First-principles data

We ran r2SCAN+rVV10 on Sc8C3N [R-3m] and found that its K$_0$ is 96 GPa. When I6 K4 Sr1 [R-3c, #167] is calculated with r2SCAN+rVV10, the K$_0$ is 13 GPa. When Sc2Ni3Ge5 [Cmc21] is calculated with r²SCAN, the K$_0$ is 121 GPa. When Ba2 Cd1 [I4/mmm, #139] is calculated with r2SCAN+rVV10, the K$_0$ is 15 GPa. We ran r²SCAN on Ho1 Ir1 Ni1 [Imma, #74] and found that its K$_0$ is 178 GPa. When Fe2 Ni7 Tb3 [R-3m, #166] is calculated with r²SCAN, the K$_0$ is 134 GPa. When Y1 Zn3 [Pnma, #62] is calculated with r²SCAN, the K$_0$ is 81 GPa. When arsenic monoselenide (AsSe) [Pbcn, #60] is calculated with r2SCAN+D4, the K$_0$ is 22 GPa. We ran r²SCAN on Cd1 Mg1 O4 Zn2 [I-42m, #121] and found that its K$_0$ is 131 GPa. We ran r²SCAN on Ga2 Li3 Ni4 [P-3m1, #164] and found that its K$_0$ is 107 GPa. When Hf3PbC2 [P63/mmc] is calculated with r²SCAN, the K$_0$ is 160 GPa. We ran r²SCAN on B2 PdCu [Pm-3m, #221] and found that its K$_0$ is 174 GPa. When Cu2 Rb1 S4 V1 [Ama2, #40] is calculated with r²SCAN, the K$_0$ is 25 GPa. We ran r²SCAN on marcasite-type copper diselenide and found that its K$_0$ is 73 GPa. We ran r²SCAN on Al3 Y2 [Fdd2, #43] and found that its K$_0$ is 74 GPa. When Sn3 Te3 Y10 [P-62m, #189] is calculated with r²SCAN, the K$_0$ is 64 GPa. We ran r2SCAN+rVV10 on PbAl2Ge2O8 [P-3] and found that its K$_0$ is 101 GPa. We ran r2SCAN+rVV10 on Ge1 Hg1 Sb2 [I-42d, #122] and found that its K$_0$ is 50 GPa. When Ba3MgNb2O9 [P-3m1] is calculated with r2SCAN+rVV10, the K$_0$ is 147 GPa. When Co3 Ir5 [C2/c, #15] is calculated with r²SCAN, the K$_0$ is 293 GPa. We ran r²SCAN on Co1 Ga1 Ru3 [Cm, #8] and found that its K$_0$ is 233 GPa. When Cs2ZrO3 [Cmcm] is calculated with r²SCAN, the K$_0$ is 47 GPa. We ran r2SCAN+rVV10 on Al1 Y3 Zn2 [P-3m1, #164] and found that its K$_0$ is 68 GPa. When Cd4SiS6 [Cc] is calculated with r2SCAN+rVV10, the K$_0$ is 45 GPa.